According to r²SCAN on HSE06 geometries, Hg_Ga in monoclinic Ga2O3 (charge +1, spin 1, on the Ga site with 6 O at a mean 2.00 Å, about Cs symmetry, nucleus: Hg with 6 O at 2.09 to 2.20 Å, part of the defect and with the most spin) (remark: the isotropic part lacks core polarization) has an A_iso(¹⁹⁹Hg) of -1218 MHz and an anisotropic ¹⁹⁹Hg hyperfine constant b (A∥ = a + 2b) of -16.6 MHz.